With RPBE//rev-vdW-DF2, we obtain for the reaction Ru(PhEt)(chd)* → Ru(cyclo[C(CHCH3)CHCHCHCHCH])(chd)* + H* on Ru(0001) precovered with 7.5 NH per nm² (1.59 nm² cell, PhEt: ethylbenzene, chd: 1,3-cyclohexadiene) (remark: it binds differently on the clean surface) an energy of the transition state less that on the clean surface, both relative to the gas of 1.68 eV.
Calculations on the reaction MoH2Cp2* → MoH2(Cp)* + (Cp)* on Mo(110) precovered with 11.4 O per nm² (in-plane cell area 1.75 nm²) with rev-vdW-DF2 (remark: this method missed its lab check on clean surfaces' barriers; the layer has a lower arrangement that the search missed; the barrier may be far too high, as the path may not begin at the reactant's lowest pose; the clean surface was searched harder than the layer; it binds differently on the clean surface) yield an energy of the transition state less that on the clean surface, both relative to the gas of 4.22 eV.